gas-phase ion-pair formation e⁻ + AlMe3 → AlMe2⁺ + CH3⁻ + e⁻
functional: PBE0-D3(BJ)//ωB97X-D3(BJ)
remark: not checked against measurements
thermodynamic threshold energy at 0 K: 9.65 eV

reaction MoCl4Br(g) + e⁻ → MoCl3Br⁻(g) + Cl(g)
functional: B2GP-PLYP-D3(BJ)//ωB97X-D3(BJ)
remark: not checked against measurements
thermodynamic threshold energy at 0 K: -0.62 eV

gas-phase dissociative electron attachment e⁻ + GaBr3(NCMe) → GaBr2(NCMe)⁻ (as loosely held pieces) + Br, NCMe: acetonitrile
functional: ωB97M-V//ωB97X-D3(BJ)
remark: not checked against measurements
thermodynamic threshold energy at 0 K: 0.54 eV

H-atom loss on electron ionization of gaseous SiHF2I (products: SiF2I⁺ + H + 2 e⁻)
functional: r2SCAN-D4//ωB97X-D3(BJ)
remark: not checked against measurements
thermodynamic threshold energy at 0 K: 12.00 eV

gas-phase dissociative electron attachment e⁻ + HCOOMe → O2CH⁻ + CH3, parent molecule: methyl formate
functional: ωB97M-V//ωB97X-D3(BJ)
remark: not checked against measurements
thermodynamic threshold energy at 0 K: 0.37 eV

the gas-phase dissociative ionization e⁻ + LaOCl → LaO + Cl⁺ + 2 e⁻
functional: ωB97M-V//ωB97X-D3(BJ)
remark: not checked against measurements
thermodynamic threshold energy at 0 K: 17.99 eV

the gas-phase dissociative ionization e⁻ + WOCl4(C2H4) → WCl4(C2H4)⁺ + O + 2 e⁻
functional: B2GP-PLYP-D3(BJ)//ωB97X-D3(BJ)
remark: not checked against measurements
thermodynamic threshold energy at 0 K: 13.96 eV

the gas-phase ion-pair formation e⁻ + ZnCl(OEt) → ZnCl⁻ + OEt⁺ (rearranged) + e⁻
functional: CCSD(T)//ωB97X-D3(BJ)
remark: not checked against measurements
thermodynamic threshold energy at 0 K: 7.90 eV

gas-phase dissociative electron attachment e⁻ + SMe → H2CS + H⁻, parent molecule: methanethiyl radical
functional: B2GP-PLYP-D3(BJ)//ωB97X-D3(BJ)
remark: not checked against measurements
thermodynamic threshold energy at 0 K: 1.70 eV

gas-phase ion-pair formation e⁻ + SiMe2(vinyl) → SiMe(vinyl)⁺ + CH3⁻ + e⁻
functional: CCSD(T)//ωB97X-D3(BJ)
remark: not checked against measurements
thermodynamic threshold energy at 0 K: 10.34 eV

electron-induced dipolar dissociation of gaseous ZnHCl into Cl⁻ and ZnH⁺
functional: ωB97M-V//ωB97X-D3(BJ)
remark: not checked against measurements
thermodynamic threshold energy at 0 K: 8.88 eV

gas-phase ion-pair formation e⁻ + In(MeCp)Me → InMe⁺ + MeCp⁻ + e⁻
functional: r2SCAN-D4//ωB97X-D3(BJ)
remark: not checked against measurements
thermodynamic threshold energy at 0 K: 6.93 eV